DFT results

| Formula | Space group | Theory | Result |
|---|---|---|---|
| Pt4GaSi | P4/mmm, #123 | HSE06 | elastic constant C33 350.6 GPa; elastic constant C44 62.73 GPa; Poisson's ratio (Hill average) 0.329; longitudinal speed of sound in a polycrystal 4.565 km/s; transverse speed of sound in a polycrystal 2.305 km/s; elastic Debye temperature 307.1 K |
| Ti2NiAl3 | R-3m, #166 | PBEsol | elastic constant C33 270.9 GPa; elastic constant C44 92.25 GPa; Poisson's ratio (Hill average) 0.216; longitudinal speed of sound in a polycrystal 7.697 km/s; transverse speed of sound in a polycrystal 4.634 km/s; elastic Debye temperature 624.9 K |
| K2InScS4 | P-3m1, #164 | HSE06 | elastic constant C33 91.39 GPa; elastic constant C44 25.34 GPa; Poisson's ratio (Hill average) 0.258; longitudinal speed of sound in a polycrystal 5.257 km/s; transverse speed of sound in a polycrystal 3.000 km/s; elastic Debye temperature 346.6 K |
| Zr2Ge | P4/nmm, #129 | vdW-DF2 | elastic constant C33 216.8 GPa; elastic constant C44 50.03 GPa; Poisson's ratio (Hill average) 0.299 |
| Ni2CuIn | P4/mmm, #123 | HSE12s | elastic constant C33 176.8 GPa; elastic constant C44 95.97 GPa; Poisson's ratio (Hill average) 0.319; longitudinal speed of sound in a polycrystal 4.817 km/s; transverse speed of sound in a polycrystal 2.482 km/s; elastic Debye temperature 351.5 K |
| BaAl2AgGe | I4mm, #107 | PBEsol | elastic constant C33 97.50 GPa; elastic constant C44 51.14 GPa; Drude plasma energy (mean over directions) 3.648 eV; Drude plasma energy (in the basal plane) 4.346 eV; Drude plasma energy (along c) 1.462 eV; resistivity times mean free path, ρλ (mean over directions) 26.26 10⁻¹⁶ Ω m² |
| ZrTiPd2Cu2Al2 | P-4m2, #115 | PBEsol | elastic constant C33 181.5 GPa; elastic constant C44 71.14 GPa; Poisson's ratio (Hill average) 0.376; longitudinal speed of sound in a polycrystal 5.348 km/s; transverse speed of sound in a polycrystal 2.384 km/s; elastic Debye temperature 326.2 K |
| HfTa2Mo3C6 | P4/mmm | PBEsol | elastic constant C33 729.7 GPa; elastic constant C44 165.2 GPa; Poisson's ratio (Hill average) 0.243; longitudinal speed of sound in a polycrystal 7.219 km/s; transverse speed of sound in a polycrystal 4.205 km/s; elastic Debye temperature 629.8 K |
| HfRuIr6 | P4/mmm, #123 | PBEsol | elastic constant C33 541.5 GPa; elastic constant C44 251.5 GPa; Poisson's ratio (Hill average) 0.247; longitudinal speed of sound in a polycrystal 5.427 km/s; transverse speed of sound in a polycrystal 3.146 km/s; elastic Debye temperature 425.8 K |
| KNaSn2Br6 | R3, #146 | PBEsol | elastic constant C33 23.15 GPa; elastic constant C44 7.76 GPa; highest zone-centre vibration of the computed cell 149.7 cm⁻¹; Poisson's ratio (Hill average) 0.399; longitudinal speed of sound in a polycrystal 2.521 km/s; transverse speed of sound in a polycrystal 1.032 km/s |
| Y3Zn2Ga | P-3m1, #164 | PBEsol | elastic constant C33 141.1 GPa; elastic constant C44 34.05 GPa; Drude plasma energy (mean over directions) 3.500 eV; Drude plasma energy (in the basal plane) 3.593 eV; Drude plasma energy (along c) 3.307 eV; resistivity times mean free path, ρλ (mean over directions) 15.00 10⁻¹⁶ Ω m² |
| WV2TaC4 | R3m, #160 | PBEsol | elastic constant C33 563.6 GPa; elastic constant C44 239.8 GPa; Poisson's ratio (Hill average) 0.241; longitudinal speed of sound in a polycrystal 7.452 km/s; transverse speed of sound in a polycrystal 4.354 km/s; elastic Debye temperature 673.9 K |